Calculated properties

YScSi2O7 [C2, #5], N-on-O substitution (site 4 of 4), dopant: N, 14.3%; HSE06; theoretical electronic gap between occupied and empty levels: 3.098 eV; net spin magnetic moment per cell: 1 μB; largest on-site spin moment: 0.568 μB
cadmium zinc oxide (CdZn5O6) [P3m1, #156], Fe-on-Zn substitution (site 2 of 5), substitution level 1/20; PBEsol (remark: doubtful: the moment doesn't fit the electron count, so bands are partly filled on this k-mesh); theoretical electronic gap between occupied and empty levels: 0.000 eV
Al2AsSb [P3m1], neutral Sb-on-Al antisite (next to 1 As and 3 Sb), 36-atom cell; PBE+D4; theoretical electronic gap between occupied and empty levels: 0.000 eV
hafnium selenide (HfSe2) [P-3m1, #164], As-on-Se substitution, (0001)-oriented, in-plane biaxial strain of -0.75%, 1 of 18 sites doped; MS2; theoretical electronic gap between occupied and empty levels: 0.000 eV
In5AlAs2Sb4 [P3m1, #156]; PW91; theoretical electronic gap between occupied and empty levels: 0.000 eV
orthorhombic CaF2, In-on-Ca substitution, substitution level 1/8; HSE06@PBE; theoretical electronic gap between occupied and empty levels: 1.193 eV; net spin magnetic moment per cell: 0.993 μB; largest on-site spin moment: 0.334 μB
In5AlAs6 [Cm], neutral Al interstitial, 36-atom cell; optB88-vdW; theoretical electronic gap between occupied and empty levels: 0.000 eV
ordered Sn0.25Ge0.5625Si0.1875 [P3m1, #156]; LDA; theoretical electronic gap between occupied and empty levels: 0.047 eV
indium gallium aluminum phosphide (InGaAl2P4) [P3m1, #156], Si-on-P substitution (next to 4 Al), dopant: Si, 25%; HSE06; theoretical electronic gap between occupied and empty levels: 0.000 eV
Ge7Si5 [P3m1], Sb substituting for Si (site 4 of 5), 1 in 15; PBE; theoretical electronic gap between occupied and empty levels: 0.000 eV
chalcopyrite CuInS2 [I-42d], Te substituting for S, 1 in 16; PBEsol; theoretical electronic gap between occupied and empty levels: 0.000 eV
Hg5SSe2Te2 [Cm, #8], Bi-on-Hg substitution (next to 3 Se and 1 Te), substitution level 1/15; r2SCAN+rVV10; theoretical electronic gap between occupied and empty levels: 0.000 eV
ordered Ge0.875Sn0.125 [P3m1, #156], at a (0001) biaxial strain of +3%; HSE03 (remark: doubtful: the step to a band edge, which was taken from another method's bands, may not hold here); theoretical electronic gap between occupied and empty levels: 0.000 eV
GeSi11 [P3m1], neutral Ge interstitial, 36-atom cell; rVV10; theoretical electronic gap between occupied and empty levels: 0.028 eV
Sr-Ca-Mg-Pb compound SrCa2MgPb2 [Pmn2_1, #31], Ga-on-Pb substitution (7-fold site), dopant: Ga, 25%; HSEsol; theoretical electronic gap between occupied and empty levels: 0.000 eV
nevskite (BiSe), Pb-on-Bi substitution (site 2 of 3), substitution level 1/18; LDA; theoretical electronic gap between occupied and empty levels: 0.000 eV
SnSi2Ge3 [Pmn2_1, #31], Sb-on-Ge substitution (next to 4 Si), dopant: Sb, 8.33%; rSCAN; theoretical electronic gap between occupied and empty levels: 0.000 eV
WSSe, neutral W monovacancy in a sheet, 36-atom host supercell; HSE06@PBE; theoretical electronic gap between occupied and empty levels: 0.780 eV
3R-CuRhO2, neutral O monovacancy, biaxial ε∥ = +3% on (0001), 28 atoms/cell; PBEsol; theoretical electronic gap between occupied and empty levels: 0.692 eV
In4As3P [P-43m], Si substituting for As, 1 in 12; PBE+D3(BJ); theoretical electronic gap between occupied and empty levels: 0.000 eV
BiSb3Se2Te4 [Cm, #8], Pb-on-Sb substitution (site 3 of 3), substitution level 1/9; PBE; theoretical electronic gap between occupied and empty levels: 0.000 eV
magnesium mercury zinc oxide (MgHg3Zn2O6) [P3m1, #156], Ga-on-Zn substitution (site 2 of 2), substitution level 1/6; rVV10; theoretical electronic gap between occupied and empty levels: 0.000 eV
Mg3AsSb [Pmm2, #25], Ge-on-Sb substitution, dopant: Ge, 25%; PBEsol; theoretical electronic gap between occupied and empty levels: 0.000 eV
In2AlSbAs2 [P3m1]; LDA; theoretical electronic gap between occupied and empty levels: 0.000 eV